Calculated properties

PBEsol predicts that ZrO2 in the polar orthorhombic Pca2_1 structure with Ga replacing 6.25% and Sc replacing 6.25% of the cations, charge-balanced by vacancies on 3.12% of the O sites (zero stress, single Zr28Ga2Sc2O62 SQS cell, homogeneous polarization switching with polar and spacer layers interchanged) (remark: the same calculation in r2SCAN+rVV10 missed its lab check; the polar phase is strongly distorted; real films switch at far lower fields) has a forward-switching intrinsic E_c, from the steepest gradient of the energy–polarization path of 6.5 MV/cm and an intrinsic coercive field from the maximum slope of the switching path, backward of 4.7 MV/cm.

LDA gives Ce-alloyed polar Pca2₁ ZrO2 with Ce on 6.25% of cation sites (Zr30Ce2O64 SQS (one configuration), (111) film strained biaxially by +2%, collective polarization reversal, o-t-o path) (remark: the same calculation in r2SCAN+rVV10 missed its lab check; the tetragonal structure is distorted; real films switch at far lower fields) a forward-switching intrinsic E_c, from the steepest gradient of the energy–polarization path of 6.0 MV/cm and an intrinsic coercive field from the maximum slope of the switching path, backward of 6.0 MV/cm.